DFT results

Task: estimate the r²SCAN result for PuHgO4 in P21/c.
Answer: hole effective mass along [101] 1.4 mₑ, hole effective mass along b 7.2 mₑ and mh* at 8° from [10−1] 7.6 mₑ

Task: estimate the r²SCAN result for La2RuPt3Ga4 in P-4m2.
Answer: hyperbolic bandwidth 0.00 eV and interband ε2 averaged over 800–2500 nm 36

Q: What does r²SCAN give for SnNiSrGe2 in I4mm?
A: The Fermi-level DOS including spin-orbit effects is 0.37 per eV per atom.

Q: What does r2SCAN+U+rVV10 give for KCeVCl6 in P-31c?
A: The net spin moment is 0.00 Bohr magnetons per atom.

Task: estimate the r²SCAN result for yttrium oxyselenide in P-3m1.
Answer: C11 198 GPa, C12 81.8 GPa, C13 73.3 GPa, C33 207 GPa, C44 78.7 GPa and C14 2.0 GPa

Task: estimate the r²SCAN result for NiPd3 in Pmm2.
Answer: unscreened Drude ħω_p 5.27 eV, smallest principal Drude plasma energy ħω_p 4.36 eV, ħω of the lowest plasmon 7.76 eV, quasi-static Q_LSPR (−ε1/ε2) at 633 nm 0.58, solar absorptance of an opaque sample 30 % and visible transmittance T_vis at a film thickness of 10 nm 22 %

Task: estimate the r²SCAN result for Au5Ag2Sb in Cmmm.
Answer: computed band gap with SOC 0.00 eV

Q: What does r²SCAN give for Pu2SrCs3O9 in Cm?
A: The heat of formation is -2.49 eV/atom.

Q: What does r²SCAN give for Nb13Rh3 in Amm2?
A: The per-atom electron population of the occupied Nb(4d) states is 4.2, the occupied Nb 4d band centre relative to EF is -2.09 eV, the per-atom electron population of the occupied Rh(4d) states is 8.2 and the occupied Rh 4d band centre relative to EF is -3.17 eV.

Task: estimate the r²SCAN result for Be2Tl3KF8 in P-3m1.
Answer: conduction-band effective mass 0.54 mₑ

Q: What does r²SCAN give for Ir2FeLa2 in Immm?
A: The per-atom electron population of the occupied Ir(5d) states is 8.0 and the occupied Ir 5d band centre relative to EF is -2.75 eV.

Task: estimate the r²SCAN result for Ga2InMg in P4/mmm.
Answer: volume-normalised absorption cross-section of a small spherical particle in water over 400–700 nm 4.5 μm²/μm³ and volume-normalised absorption cross-section of a small spherical particle in water over 700–1350 nm 0.93 μm²/μm³

Q: What does r²SCAN give for Ir5Ru in Cmmm?
A: The imaginary part of the dielectric constant due to interband transitions at 3 eV is 20 and the imaginary part of the dielectric constant due to interband transitions at 5 eV is 6.7.

Q: What does r²SCAN give for LaPtIn2 in Cmcm?
A: The color coordinate L* is 80, the CIELAB a* is -1, the colour coordinate b* is 2 and the chroma C* is 2.

Task: estimate the r2SCAN + spin-orbit coupling result for LaLiCsCl5 in C2/c.
Answer: magnitude of the valence-band spin splitting 0.00 meV, VB spin-splitting coefficient α 0.00 eV Å, energy separation of the spin-split conduction bands 0.00 meV and conduction band spin splitting parameter αc 0.00 eV Å

Task: estimate the r2SCAN+rVV10 result for RhNbS4 in Pmn21.
Answer: C11 185 GPa, C12 46.6 GPa, C13 16.1 GPa, C22 143 GPa, C23 14.8 GPa and C33 40.7 GPa